First-principles data

## amorphous InGaZnO4 of low density (5.53 g/cm³), Ga atom (bonded to 5 O; 3.76 Å from the defect) at interstitial H (charge -1; as H on metal; nearest metals Zn at 1.6 Å, Zn at 1.7 Å, In at 3.2 Å, In at 3.4 Å and Zn at 3.4 Å)
DFT (r2SCAN) results
remark: such values missed their lab check; a learned potential made the glass; usually not the lowest form at this charge
quadrupole coupling C_Q of ⁷¹Ga: -16.3 MHz
field-gradient asymmetry η: 0.40